Simulation summary

isolated Pd adatom at the B-type step (triangular microfacet) on Ti(0001) / transition-state theory on RPBE with PBEsol's prefactor (remark: the same calculation in r2SCAN+rVV10 missed its lab check on barriers; only a scale, as the barrier is under 3 kT) / Γ$_{hop}$ per path on the terrace at 400 °C: 2e+11 s⁻¹
amorphous indium zinc oxide with an atomic In:Zn ratio of 1:2, In atom (bonded to 5 O at 2.09 to 2.22 Å), defect-free, quenched sample 3 / r²SCAN with semicore states (remark: such values missed their lab check, which had only other elements; a learned potential made the glass) / ¹¹⁵In NMR quadrupolar coupling parameter C_Q: 123 MHz